Relaxed structures from a DFT study of these cases:
- solid Hf(C7H13N2)2(NEt2)2 (C7H13N2 has SMILES CN=C(C)C=C(C)[N-]C); molecular crystal, hypothetical packing copied from the Zr analogue
- gaseous Hf(C7H13N2)2(NEt2)2 (C7H13N2 has SMILES CN=C(C)C=C(C)[N-]C); hypothetical packing copied from the Zr analogue

They can include metastable forms, forms that only their symmetry keeps from distorting, and reference structures, such as a clean host or a free molecule. Many lattices were held, and may come from another functional.

The crystal (HfC22H46N6), relaxed in rev-vdW-DF2 with the lattice free:
{"group": "P2_1/c", "cell": {"a": 9.234, "b": 14.211, "c": 20.188, "beta": 107.76}, "sites": [["C", "4e", 0.0319, 0.2033, 0.8498], ["C", "4e", 0.0487, 0.7342, 0.4872], ["C", "4e", 0.0687, 0.6566, 0.7897], ["C", "4e", 0.0996, 0.6446, 0.3936], ["C", "4e", 0.1062, 0.2454, 0.7997], ["C", "4e", 0.1105, 0.0417, 0.5864], ["C", "4e", 0.1366, 0.5537, 0.4366], ["C", "4e", 0.1542, 0.5734, 0.2013], ["C", "4e", 0.198, 0.7101, 0.009], ["C", "4e", 0.2154, 0.0258, 0.71], ["C", "4e", 0.2173, 0.184, 0.326], ["C", "4e", 0.272, 0.119, 0.2869], ["C", "4e", 0.2826, 0.0453, 0.1819], ["C", "4e", 0.3051, 0.0525, 0.7771], ["C", "4e", 0.3178, 0.1807, 0.037], ["C", "4e", 0.36, 0.0356, 0.3254], ["C", "4e", 0.4065, 0.1296, 0.7944], ["C", "4e", 0.4486, 0.1285, 0.5285], ["C", "4e", 0.4565, 0.1168, 0.0473], ["C", "4e", 0.4592, 0.7403, 0.2332], ["C", "4e", 0.4617, 0.1834, 0.5955], ["C", "4e", 0.4848, 0.6333, 0.6326], ["H", "4e", 0.0052, 0.5153, 0.9184], ["H", "4e", 0.0293, 0.5748, 0.1784], ["H", "4e", 0.0314, 0.5175, 0.4375], ["H", "4e", 0.0405, 0.1258, 0.8503], ["H", "4e", 0.0411, 0.2237, 0.5012], ["H", "4e", 0.0459, 0.5863, 0.765], ["H", "4e", 0.0465, 0.6258, 0.3386], ["H", "4e", 0.0628, 0.6709, 0.5209], ["H", "4e", 0.0847, 0.2294, 0.9027], ["H", "4e", 0.0904, 0.7207, 0.6654], ["H", "4e", 0.0983, 0.6471, 0.8464], ["H", "4e", 0.1002, 0.0953, 0.546], ["H", "4e", 0.1695, 0.6864, 0.7785], ["H", "4e", 0.1766, 0.5175, 0.0748], ["H", "4e", 0.1839, 0.6104, 0.2515], ["H", "4e", 0.1879, 0.6446, 0.9786], ["H", "4e", 0.201, 0.6139, 0.1659], ["H", "4e", 0.2016, 0.5054, 0.4136], ["H", "4e", 0.2058, 0.5664, 0.491], ["H", "4e", 0.2083, 0.6805, 0.396], ["H", "4e", 0.2177, 0.1373, 0.0353], ["H", "4e", 0.2241, 0.5189, 0.6916], ["H", "4e", 0.23, 0.6914, 0.0647], ["H", "4e", 0.2433, 0.0583, 0.1255], ["H", "4e", 0.2481, 0.1708, 0.3818], ["H", "4e", 0.2919, 0.2133, 0.9846], ["H", "4e", 0.2926, 0.749, 0.5011], ["H", "4e", 0.2967, 0.5307, 0.8099], ["H", "4e", 0.3117, 0.002, 0.8186], ["H", "4e", 0.3412, 0.0884, 0.5117], ["H", "4e", 0.3508, 0.7205, 0.7219], ["H", "4e", 0.365, 0.6287, 0.6319], ["H", "4e", 0.3837, 0.0441, 0.3818], ["H", "4e", 0.4059, 0.03, 0.1973], ["H", "4e", 0.4274, 0.7213, 0.8889], ["H", "4e", 0.4279, 0.0572, 0.0108], ["H", "4e", 0.447, 0.6543, 0.4618], ["H", "4e", 0.4525, 0.1751, 0.4854], ["H", "4e", 0.4534, 0.6965, 0.1871], ["H", "4e", 0.4563, 0.5784, 0.9631], ["H", "4e", 0.4669, 0.693, 0.2773], ["H", "4e", 0.4673, 0.133, 0.6377], ["H", "4e", 0.4688, 0.0266, 0.314], ["H", "4e", 0.4934, 0.0762, 0.8995], ["H", "4e", 0.4949, 0.089, 0.1008], ["H", "4e", 0.4976, 0.7012, 0.6083], ["Hf", "4e", 0.2031, 0.2393, 0.6591], ["N", "4e", 0.0044, 0.2088, 0.0864], ["N", "4e", 0.0634, 0.2183, 0.7336], ["N", "4e", 0.1847, 0.0833, 0.6547], ["N", "4e", 0.2478, 0.1272, 0.2182], ["N", "4e", 0.3353, 0.248, 0.5911], ["N", "4e", 0.4104, 0.1962, 0.7486]]}

A free molecule (22 C, 46 H, 1 Hf and 6 N atoms), relaxed in rev-vdW-DF2:
75
pbc="F F F"
H 0.817 4.301 -0.53
H -3.603 2.298 1.089
H -1.211 3.703 -3.064
H -1 4.782 -1.664
H -2.344 3.603 -1.705
H 3.485 2.954 1.152
H 2.883 4.329 0.18
H 3.888 3.066 -0.567
H -4.611 -0.287 -0.926
H -5.111 0.947 0.266
H -4.869 -0.743 0.763
H -1.606 2.969 3.629
H -2.606 3.76 2.387
H -0.824 3.902 2.341
H -2.703 1.387 -2.109
H -1.703 -0.041 -2.493
H -1.478 1.47 -3.408
H 3.902 0.808 -0.653
H 3.027 -0.601 -0.021
H 3.558 0.678 1.096
H -1.687 -2.572 -0.248
H -3.037 -1.911 -1.201
H -3.265 -2.317 0.526
H 1.029 2.577 2.445
H 1.37 0.829 2.56
H 0.192 1.576 3.666
H -1.349 -3.5 2.061
H -1.389 -3.159 3.812
H 0.039 -3.929 3.091
H 3.15 -1.374 2.477
H 3.63 -3.078 2.24
H 2.377 -2.664 3.428
H 3.312 -1.15 -2.455
H 2.991 -0.637 -4.133
H 2.585 -2.286 -3.617
H -0.481 -4.381 -2.871
H 0.029 -3.034 -3.91
H -1.373 -2.834 -2.834
H -0.988 -1.047 2.65
H 0.462 -1.495 3.553
H 2.198 -2.427 0.351
H 1.362 -3.617 1.341
H 1.277 0.363 -2.708
H 0.528 -0.849 -3.751
H 0.171 -3.184 -0.827
H 1.543 -3.264 -1.923
C 0.719 3.217 -0.591
C -2.759 1.614 1
C -0.407 2.734 -1.298
C 1.838 2.474 -0.182
C -3.037 0.364 0.422
C -1.585 1.983 1.697
N -0.675 1.44 -1.429
N 1.854 1.134 -0.122
N -2.097 -0.558 0.17
N -0.468 1.266 1.659
N 0.596 -1.629 1.426
N 0.657 -1.341 -1.677
C -1.286 3.766 -1.966
C 3.086 3.251 0.168
C -4.484 0.06 0.112
C -1.665 3.223 2.557
C -1.69 1.055 -2.406
C 3.148 0.484 0.087
C -2.551 -1.897 -0.207
C 0.576 1.585 2.63
C -0.742 -3.172 2.92
C 2.776 -2.41 2.434
C 2.602 -1.234 -3.293
C -0.372 -3.285 -2.917
C -0.161 -1.774 2.675
C 1.718 -2.564 1.334
C 1.214 -0.722 -2.886
C 0.545 -2.795 -1.788
Hf 0.08 -0.19 -0.016
